Calculated properties

[r²SCAN+rVV10] Cl diffusion along the coincidence interface of Cu(111) with two sheets of 2H-MoS2, coincidence-site match of 19:12 surface cells, θ = 6.6°, MoS2 strain -0.2%, -0.2% (remark: the same calculation in r2SCAN missed its lab check; an idealized interface): relative stability of substitutional Cl (energy above the lowest-energy Cl state there) = 0.12 eV, relative energy of the substitutional Cl–vacancy pair on Cu sites, referenced to the most stable Cl state there = 0.00 eV
[PBEsol] Cl diffusion along the coincidence interface of Ir(111) with Si-terminated 3C-SiC(111), coincidence-site match of 4:3 surface cells, θ = 30°, SiC strain 1.9%, 1.9% (remark: the same calculation in r2SCAN missed its lab check; an idealized interface): relative stability of substitutional Cl (energy above the lowest-energy Cl state there) = 0.25 eV, relative energy of the substitutional Cl–vacancy pair on Ir sites, referenced to the most stable Cl state there = 0.00 eV